At the DFT-PBEsol level, ordered Si0.5Ge0.25Sn0.25 [R3m, no. 160] shows a cell parameter a of 4.085 Å and a c lattice constant of 20.06 Å.
According to DFT-PBEsol, AlInN3Sc [P3m1, no. 156] has a cell parameter a of 3.122 Å, a c lattice constant of 7.612 Å, a mass per unit volume of 5.913 g/cm3, a mean distance to the closest neighbouring atom of 2.171 Å and a shortest nearest-neighbor distance of 2.108 Å.
According to DFT-r2SCAN, C3Hf2N3Ti4 [P1, no. 1] has a cell parameter a of 3.115 Å, a unit cell dimension b of 5.393 Å and a c lattice constant of 8.176 Å.
At the DFT-r2SCAN level, Cd replacing In (CdIn) (site 1 of 3) in AlGa2In3N6 [Cm, no. 8] (1 in 9) shows a cell parameter a of 12.29 Å, a unit cell dimension b of 3.327 Å, a c lattice constant of 8.052 Å, a doped-site bond distance d_avg, averaged over the 4 nearest neighbours of 2.185 Å and a ΔV_atom/V_atom of 0.181 %.